First-principles data

Compound	Space group	Theory	Remark	Mixing enthalpy with respect to R3m SrLaPSe and R3m SrLaPTe [meV/atom]
La3Sr3P3TeSe2	Cm	DFT (LDA)	doubtful: it includes the strain energy of another functional's geometry	8.588